HSE06 ΔSCF on r²SCAN+rVV10 geometries run on amorphous Si3N4 bearing 4.3 NH2 groups and 4.3 NH groups per square nanometer, C atom (bonded to 3 H and In; one of 3 alike) of intact adsorbed InMe3, coverage 0.86 per nm² (remark: its lab check passed, but had no case like this; one small patch, and a learned potential made the glass; the surface is metastable, as it has a lower form; at best metastable, as a reacted form is lower) finished: BE(C 1s) relative to E_vac of the surface prior to adsorption (single-line experimental calibration) = 287.36 eV
r²SCAN+rVV10 on rescaled rev-vdW-DF2 geometries run on O-substituted C54-TiSi2(131) (one Ti site, 2.8 Å below the Si/Ti-terminated surface), axes a < b < c, O relaxes off the site (remark: the same calculation in rev-vdW-DF2 missed its lab check on pure metals) finished: energy to replace one titanium atom with oxygen, using gaseous H2O minus H2 as the source and solid titanium as the sink = 3.41 eV, impurity segregation energy, E(this site) − E(same site type 4.6 Å deep) = -0.12 eV
HISS + one-dimensional multiphonon theory with HSE06 coupling run on zinc-blende InP, Si substituting for P (Si_P), net spin 1 μB at charge 0 and 0 μB at charge -1 (remark: from an extrapolated curve; near or past the s-wave limit, so it only shows fast capture; such values missed their lab check badly, and real capture can be far faster) finished: direct multiphonon-emission cross section for valence-band hole capture at room temperature, q = -1 = 6.3e-13 cm²
HSE06 on r²SCAN geometries run on amorphous Ga-Zn oxide (Ga:Zn = 5:1), O atom (neighbours Ga at 1.82 Å (which has 4 O), Ga at 1.83 Å (4 O), Zn at 2.11 Å (5 O); 2.65 Å from the defect) at an O vacancy (charge +2; the missing O was bonded to 3 Ga; nearest metals Ga at 2.3 Å, Ga at 2.3 Å, Ga at 2.6 Å, Ga at 2.8 Å and Ga at 3.5 Å) (remark: such values missed their lab check; a learned potential made the glass) finished: NQCC C_Q for ¹⁷O = 5.53 MHz, EFG tensor asymmetry = 0.64
HSE06 on r²SCAN+rVV10 geometries run on free-standing (010) slab of monoclinic (P21/c) Hf0.5Zr0.5O2 with 6 cation layers, Hf and Zr in alternate planes, with 4 H2O taken up on each face per 27 Å² cell (remark: not checked against measurements) finished: energy above the monoclinic bulk (space group P21/c), with H2O referenced to the free molecule at 0 K = -209.6 meV per cation
DFT (PBEsol) run on polar o-HfO2 with 6.25% of the cations replaced by Lu and 1.56% of the O sites left vacant as compensation, stress-free, one quasi-random Hf30Lu2O63 cell, uniform polarization reversal with the polar and spacer layers swapping roles (remark: the same calculation in r2SCAN+rVV10 missed its lab check; another path to the same state is lower; real films switch at far lower fields) finished: intrinsic coercive field for forward switching, from the steepest slope of the energy path = 17.0 MV/cm, intrinsic coercive field for backward switching, from the steepest slope of the energy path = 14.8 MV/cm
CCSD(T)//ωB97X-D3(BJ) run on homogeneous gas reaction in which Co(CH2CHCH2)(CO)3 and AlCl3 swap ligands to yield CoCl(CO)3 and Al(CH2CHCH2)Cl2 (remark: not checked against measurements; a large T1 diagnostic) finished: ΔH_rxn at 298 K = 142.0 kJ mol⁻¹
RPBE run on LuPdIn (P-62m) (remark: not checked against measurements) finished: ballistic-limit conductance per cross-sectional area, current crossing the (0001) plane = 0.599 ×10¹⁵ S/m², ballistic-limit conductance per cross-sectional area, current crossing the (10-10) plane = 0.355 ×10¹⁵ S/m², ballistic-limit conductance per cross-sectional area, current crossing the (11-20) plane = 0.366 ×10¹⁵ S/m², ballistic-limit conductance per cross-sectional area, current crossing the (10-11) plane = 0.594 ×10¹⁵ S/m², orientation-averaged ballistic conductance per unit area = 0.486 ×10¹⁵ S/m²
ωB97M-V//ωB97X-D3(BJ) run on gas-phase dissociative electron attachment e⁻ + SiI(OMe) → Si(OMe) + I⁻ (remark: not checked against measurements) finished: thermochemical threshold at 0 K = 0.23 eV
r²SCAN-D4//PBE0-D3(BJ) run on gas-phase reaction CH2F2 → CHF2 + H finished: enthalpy of bond dissociation at 298 K = 399.9 kJ mol⁻¹
LAK on r²SCAN geometries run on InGaZnO4 (amorphous), O atom (bonded to 1 In and 2 Zn; 3.64 Å from the defect) at an O vacancy holding one H (charge -1; as H on metal; the missing O was bonded to 2 Ga and 2 Zn; nearest metals Zn at 2.0 Å, Ga at 2.0 Å, Zn at 2.0 Å, Ga at 2.4 Å and Zn at 3.3 Å) (remark: such values missed their lab check; a learned potential made the glass; metals trap two of the electrons, and in HSE06 such forms are almost never as stable as charge +1) finished: NQCC C_Q for ¹⁷O = 4.86 MHz
r²SCAN on r²SCAN+rVV10 geometries run on bare NiSi(010), in the setting Pnma, whose b is the shortest axis, Si atom (bonded to 2 H and N, and to 2 Ni and Si of the surface) of intact adsorbed SiH3(NiPr2), coverage 0.89 per nm² (remark: the thin slab distorts; the surface is metastable, as it has a lower form) finished: ground-state partial charge on Si from Bader analysis = 2.27 e, Bader charge on Si in the core-hole state, including the charge of the hole = 1.20 e, Bader electrons gained by the adsorbate upon core-hole creation (overestimates the charge transfer) = 1.28